First-principles data

formula & symmetry & theory & computed band gap [eV] \\
\hline
γ-Zn3(PO4)2 & P21/c & r²SCAN & 4.26 \\